| compound | case | method | electron affinity [eV] |
|---|---|---|---|
| As<sub>2</sub>Se<sub>3</sub> (arsenic triselenide) | neutral V<sub>Se</sub> defect (site 2 of 3) in a sheet, supercell of 30 atoms | DFT (LDA) | 4.8 |